Task: estimate the r2SCAN on HSE06 geometries result for a defect pair of a copper dopant on a zinc site and a fluorine dopant on an oxygen site in OZn (charge +1, spin 1/2, about Cs symmetry, nucleus: Cu with 3 O at 1.87 to 1.90 Å, part of the defect and with the most spin) (remark: transition-metal guests' couplings missed their lab check; much of the isotropic part may be the PAW potential's error; the orbital term is left out, and may be large).
Answer: isotropic ⁶³Cu hyperfine coupling a -226 MHz

Q: What does r2SCAN on HSE06 geometries give for Al on Si's site next to interstitial Cu in alpha-quartz SiO2 [P3221] (charge +1, spin 1/2, about C1 symmetry, nucleus: Cu with 3 O at 1.86 to 1.99 Å, part of the defect and with the most spin) (remark: transition-metal guests' couplings missed their lab check; much of the isotropic part may be the PAW potential's error; the orbital term is left out, and may be large)?
A: The isotropic ⁶³Cu hyperfine coupling a is -28.1 MHz.